* fluorite-type CoSi2 (Fm-3m): DFT-r2SCAN electron-phonon coupling constant λ 0.388, electrons' mean free path at 300 K 11.11 nm